DFT results

The (001) surface of stishovite (SiO2) (P42/mnm) (4.0 Å film) was studied in HSE06@PBE, where its electron affinity (EA) equals 4.37 eV. When SiO2 (amorphous) is measured, the electron affinity is 0.9 eV (300 K, approximate). Within PET-OMAD-S (machine-learned potential), a neutral native aluminum interstitial in InAl2P3 (indium aluminum phosphide) (#119) (relative to the pure elements, supercell of 30 atoms) is found to have an energy of formation of 2.45 eV. Within DFT-PBEsol, Al3InN3P (#8) is found to have a density of electronic states g(E) within roughly 0.4 eV on either side of the Fermi level of 0.092 states/eV per atom. A neutral C interstitial in Al (Fm-3m) (27-atom cell) was studied in DFT-PBEsol, where its largest displacement magnitude among host-lattice atoms equals 0.052 Å. the ordered Hg0.5Zn0.5O(110) surface (#65) (film thickness 18.3 Å) was studied in PBE+D4, where its electron affinity (EA) equals 5.73 eV. Hg3AsSe3SI (#186) was studied in PBEsol+D3(BJ), where its electron effective mass equals 0.21 mₑ. Within AM05, a film with its surfaces parallel to the (11-20) planes of ordered Hf0.5Zr0.5 (slab thickness of about 10 Å) is found to have a calculated E_gap of 0.00 eV. Within DFT-r2SCAN, the (010) surface of HfWO4 (hafnium tungsten oxide) (#65) (film thickness 7.0 Å) is found to have a work function Φ of 3.47 eV. The (010) surface of AgCuS (silver copper sulfide) (#63) (film thickness 6.7 Å) was studied in DFT-HSE06, where its valence band maximum below the vacuum level equals 5.65 eV. Within DFT-PBEsol, the (010) surface of Ta-Pt-Al compound TaPtAl2 (#26) (film thickness 17.0 Å) is found to have an average nearest-neighbor distance of 2.668 Å, a film thickness measured between the outermost atomic centers of 15.40 Å and a minimum interatomic distance of 2.569 Å. ordered PtP1.75Sb0.25 (#146) was studied in DFT-PBEsol, where its length of lattice vector a equals 8.286 Å and its lattice parameter c equals 9.850 Å. Within MACE-MPA-0 (machine-learned potential), Li5LaSi4 (P4/m) (remark: doubtful: the cell and its end members may not have kept one structure) is found to have an enthalpy of mixing ΔH_mix from the P4/mbm end members La3Si2 and Li3Si2 of 110.4 meV/atom. Li4Cu3AgS4 (lithium copper silver sulfide) (#121) was studied in DFT-r2SCAN, where its m_h* (harmonic average over directions) equals 0.403 mₑ, its maximum phonon frequency at Γ (simulation cell) equals 444.7 1/cm and its enthalpy of mixing ΔH_mix from the P42/mmc end members LiCuS and LiAgS equals 4.68 meV/atom. A silicon atom occupying a nitrogen lattice site in BN (#36) ((11-20)-oriented, in-plane biaxial strain of +1%, 1 of 16 sites doped) was studied in PBE0@PBE, where its calculated maximum bandgap in the neighbourhood of the Fermi energy equals 3.124 eV, its calculated HOMO-LUMO energy gap ΔE_HL equals 1.746 eV, its total spin moment m_s of the cell equals 1 Bohr magnetons and its maximum site-projected spin moment equals 0.196 Bohr magnetons. When undoped BN (hexagonal, P63/mmc) is measured, the band gap is 5.9 eV (direct). Within SevenNet-0 (machine-learned potential), a neutral missing indium atom in InGaO3 (indium gallium oxide) (#194) (relative to the pure elements, supercell of 30 atoms) is found to have an energy of formation of 7.88 eV. Within DFT-r2SCAN, a rhenium atom occupying a molybdenum lattice site (site 3 of 4) in ordered MoS1.75Se0.25 (#156) (1 in every 16 substituted) is found to have a calculated maximum bandgap in the neighbourhood of the Fermi energy of 0.501 eV and a calculated HOMO-LUMO energy gap ΔE_HL of 0.000 eV.